GeBiTe3 [P21/m]
functional: rev-vdW-DF2
atomic volume: 31.1 Å3/atom

cubic krypton (Kr) [Fm-3m]
functional: HSE06+D3
cell length a: 6.020 Å
mass density: 2.551 g/cm^3
mean nearest-neighbour distance: 4.257 Å
minimum pair distance r_min around Kr sites: 4.257 Å
expt.: a = 5.72 Å (fcc); Kr (solid, Fm-3m): density = 3.13 g/cm³ (solid)

GdCoPb5 [P4/mmm], on the lattice of GdCoIn5
functional: LDA+U
average DOS within approximately ±0.2 eV of the Fermi level: 0.607 states/eV per atom
spin polarisation near the Fermi level: 6.90 %
largest on-site spin moment: 6.938 Bohr magnetons

orthorhombic IrGa2O6 [Pnnm], -2% uniaxial strain along [100]
functional: r2SCAN
maximum first-shell Ir–neighbour separation r_max: 1.958 Å
strain averaged over the two transverse directions: 0.420 %

orthorhombic H5NCl2 [Imm2]
functional: r2SCAN+rVV10
remark: doubtful: it includes the strain energy of another functional's geometry
formation energy per atom: -0.68 eV atom⁻¹

tetragonal Ba2AlBi5 [I4mm]
functional: r2SCAN
formation energy per atom: -0.45 eV atom⁻¹

trigonal SrAg2SeTe [P3m1]
functional: PET-OMAD-S (machine-learned potential)
lowest zone-center optical phonon frequency (negative if imaginary): 42.72 1/cm

tetragonal Nb5Se4 [I4/m]
functional: MACE-MPA-0 (machine-learned potential)
formation energy per atom: -0.72 eV atom⁻¹

Ba2Al2O5 [P4/mmm]
functional: r2SCAN
atomic volume: 13.3 Å3/atom

rhombohedral CsClF2 [R-3m]
functional: PET-MAD-S 1.6 (machine-learned potential)
remark: without LO-TO splitting
ω_max(Γ): 446 1/cm

trigonal W3S2Se4 [P3m1]
functional: LDA
calculated band gap Eg: 0.77 eV

tetragonal manganese telluride (MnTe) [I-4m2]
functional: r2SCAN
magnetic moment: 0.00 μB/atom

orthorhombic C14H8Se2 [Pbca], at 1 GPa
functional: HSE06+D3
calculated smallest direct gap: 3.248 eV
directionally averaged hole effective mass (harmonic mean): 1.360 mₑ

La3Cu2Ga2 [C2/m]
functional: optPBE-vdW
average DOS within approximately ±0.2 eV of the Fermi level: 0.936 states/eV per atom

rhombohedral Ni2CrAl3O8 [R-3m]
functional: PBEsol
average DOS within approximately ±0.4 eV of the Fermi level: 0.645 states/eV per atom
spin polarisation near the Fermi level: -32.91 %
largest on-site spin moment: 2.725 Bohr magnetons

In5Ga3Sb8 [C2/m]
functional: HSE06
calculated band gap Eg: 0.00 eV